Computed values

With PET-OMat-S (machine-learned potential), we obtain for Pt3Rh2CuAl6 (Cmmm) an isotropic shear modulus μ (Hill approximation) of 55.94 GPa, a polycrystalline Young's modulus (Hill) of 151.5 GPa, a Poisson's ratio (Voigt–Reuss–Hill average) of 0.354, a polycrystalline longitudinal sound velocity of 4.979 km/s, a polycrystalline transverse sound velocity of 2.369 km/s and a θD^el of 328.3 K.
Calculations on Eu₂Pt (Fm-3m) with SevenNet-l3i5 (machine-learned potential) yield an isotropic shear modulus μ (Hill approximation) of 14.45 GPa, a polycrystalline Young's modulus (Hill) of 39.26 GPa, a Poisson's ratio (Voigt–Reuss–Hill average) of 0.359, a polycrystalline longitudinal sound velocity of 2.733 km/s, a polycrystalline transverse sound velocity of 1.283 km/s and a θD^el of 136.2 K.